Within r2SCAN+SOC, CsRuCl6 [R-3m] is found to have a magnetic anisotropy constant of 0.15 MJ/m³ and a magnetic anisotropy energy of 0.21 meV per magnetic atom.
Within DFT-r2SCAN, holmium aluminate perovskite (remark: 4f levels left out) is found to have a gap slope with pressure of 9.6 meV/GPa, a calculated gap slope with log volume of -2.07 eV and a hydrostatic bulk modulus of 216 GPa.
InNb4S8 [P63/mmc] was studied in DFT-r2SCAN, where its mean Bader basin volume (In) equals 15.8 Å³, its mean Bader basin volume (Nb) equals 13.2 Å³ and its mean Bader basin volume (S) equals 23.7 Å³.
ZrNiCuAl [P63mc] was studied in DFT-r2SCAN, where its electrons per atom (filled shells, Zr 4d) equals 3.2, its band centre from the Fermi level (filled shells, Zr 4d) equals -2.41 eV, its electrons per atom (filled shells, Ni 3d) equals 8.8, its band centre from the Fermi level (filled shells, Ni 3d) equals -2.20 eV, its electrons per atom (filled shells, Cu 3d) equals 9.6 and its band centre from the Fermi level (filled shells, Cu 3d) equals -3.72 eV.
Within DFT-r2SCAN, Mg6RhCu5 [Cmmm] is found to have a states at the Fermi level of 0.34 per eV per atom.
Within DFT-r2SCAN, La2RhPd3Sn2 [P3m1] is found to have an energy of formation of -0.8 eV/atom.
Within r2SCAN+rVV10, Na2LiIrBr6 [R3] is found to have a mean electron mass of 3.80 m_e.
Within r2SCAN shifted to the HSE06 gap, CsBa2Ta3O10 [P4/mmm] is found to have a refractive index at long wavelengths of 1.99, an electronic permittivity of 3.97, a refractive index at 589 nm of 2.03, a birefringence at long wavelengths of 0.044, a birefringence at 589 nm of 0.041 and a Abbe number of 34.
Within DFT-r2SCAN, Ni3Cu [P-6m2] is found to have a bulk modulus of 197 GPa.
Sr2LaIrO6 [R-3] was studied in DFT-r2SCAN, where its electrons per atom (filled shells, O 2p) equals 5.0 and its band centre from the Fermi level (filled shells, O 2p) equals -3.39 eV.
Zn3Fe8GaO16 [Pm] was studied in r2SCAN+U, where its nearest neighbours (Ga–O) equals 1.86 Å, its nearest neighbours (Zn–O) equals 1.94 Å and its nearest neighbours (Fe–O) equals 1.97 Å.
Pd4Ag4Au5 [I4/m] was studied in DFT-r2SCAN, where its nearest neighbours (Pd–Pd) equals 2.78 Å, its nearest neighbours (Pd–Au) equals 2.81 Å and its nearest neighbours (Ag–Au) equals 2.82 Å.
Within DFT-r2SCAN, Rh6Ga5 [Immm] is found to have an absorption of a small sphere in water (400 to 700 nm) of 17 μm²/μm³ and an absorption of a small sphere in water (700 to 1350 nm) of 7.5 μm²/μm³.
Within DFT-r2SCAN, Fe2NiAu [P4mm] is found to have a site moments (Ni) of 0.73 μB and a site moments (Au) of 0.05 μB.
Within DFT-r2SCAN, Cr2MnFe [F-43m] is found to have a volume of 13 Å³/atom.
Within DFT-r2SCAN, Zr2Ag3In3 [Pmmm] is found to have a mean Bader charge (Zr) of 1.35 e, a mean Bader charge (Ag) of -0.56 e and a mean Bader charge (In) of -0.34 e.
Cd3PCl3 [P-3m1] was studied in r2SCAN+rVV10, where its distance to the next valence band equals 0.00 eV.
Within DFT-r2SCAN, Sc2Ru2Ga [P4/mbm] is found to have a nearest neighbours (Ru–Ga) of 2.53 Å and a nearest neighbours (Sc–Ru) of 2.64 Å.
Within DFT-r2SCAN, uranium digermanide [Cmmm] is found to have an elastic constant (C44) of 75.2 GPa, an elastic constant (C55) of 77.6 GPa and an elastic constant (C66) of 68.1 GPa.
CsMnN2 [Cmce] was studied in DFT-r2SCAN, where its mean Bader charge (Cs) equals 0.82 e, its mean Bader charge (Mn) equals 1.51 e and its mean Bader charge (N) equals -1.16 e.
Within DFT-r2SCAN, K2AmF6 [Immm] is found to have a mean Bader basin volume (K) of 18.7 Å³, a mean Bader basin volume (Am) of 15.1 Å³ and a mean Bader basin volume (F) of 15.4 Å³.
CuZnF5 [P21/c] was studied in DFT-r2SCAN, where its electron mass (at 5° from c) equals 2.2 m_e, its electron mass (along b) equals 14 m_e and its electron mass (at 5° from the normal to the bc plane) equals 28 m_e.
Pt2CuZn5 [I4/mmm] was studied in DFT-r2SCAN, where its reflectance (450 nm) equals 47 %, its reflectance (550 nm) equals 79 %, its reflectance (633 nm) equals 82 % and its reflectance (650 nm) equals 82 %.
Within DFT-r2SCAN, Ag2HgRhF8 [P2/m] is found to have a site moments (Ag) of 0.16 μB and a site moments (Rh) of 0.32 μB.
Within DFT-r2SCAN, CuIn2 [Fddd] is found to have a field gradient Vzz (Cu) of 0.93 ×10²¹ V/m², a field gradient's asymmetry (Cu) of 0.48, a quadrupole coupling size (Cu) of 4.97 MHz and a highest NQR line (Cu) of 2.58 MHz.
Within r2SCAN+U, Cs2Cu(SeO4)2 [P-1] is found to have a nearest neighbours (Se–O) of 1.63 Å, a nearest neighbours (Cu–O) of 1.94 Å and a nearest neighbours (Cs–O) of 2.99 Å.
Within DFT-r2SCAN, Bi3Cu2Sb3O14 [R-3m] is found to have a volume of 13 Å³/atom.
Within r2SCAN+rVV10, Cs4OsH6 [Im-3m] is found to have a sizes of spin moments (with spin-orbit coupling, Os) of 0.12 μB and a net spin moment (with spin-orbit coupling) of 0.31 μB per formula unit.
K2TlCrCl8 [P2/m] was studied in r2SCAN+U+rVV10 shifted to the HSE06 gap, where its refractive index at long wavelengths equals 1.82, its electronic permittivity equals 3.32, its refractive index at 589 nm equals 1.88, its birefringence at long wavelengths equals 0.107, its birefringence at 589 nm equals 0.117 and its Abbe number equals 16.
Ba3LaAl2O8 [P2/c] was studied in DFT-r2SCAN, where its field gradient Vzz (La) equals -15.6 ×10²¹ V/m², its field gradient's asymmetry (La) equals 0.14, its quadrupole coupling size (La) equals 77.6 MHz, its highest NQR line (La) equals 16.6 MHz, its field gradient Vzz (Al) equals -0.47 ×10²¹ V/m² and its field gradient's asymmetry (Al) equals 0.60.
Within r2SCAN+rVV10, CaSn4Te5 [Immm] is found to have a nearest neighbours (Ca–Te) of 3.17 Å and a nearest neighbours (Sn–Te) of 3.17 Å.
Within r2SCAN+rVV10 shifted to the HSE06 gap, BaGeS2 [P21/c] is found to have a refractive index at 589 nm (along b) of 2.65, a refractive index at 589 nm (at 31° from a) of 2.69 and a refractive index at 589 nm (at 22° from c) of 2.76.